Computed values

amorphous-phase InGaZnO4, O atom (bonded to 1 In and 2 Ga; 3.01 Å from the defect) at an O vacancy (charge +2; the missing O was bonded to 3 In and 1 Ga; nearest metals In at 2.2 Å, Ga at 2.2 Å, In at 2.4 Å, In at 2.9 Å and Zn at 3.5 Å) by r2SCAN meta-GGA (remark: not checked against measurements; a learned potential made the glass; without the cell's charged background, about 0.2 eV higher per unit of positive charge; with the core hole its sign may differ) → initial-state O 1s core-level binding energy shift relative to the O average in the defect-free film 0.27 eV, initial-state ΔBE(O 1s) vs. the same atom without the defect 0.12 eV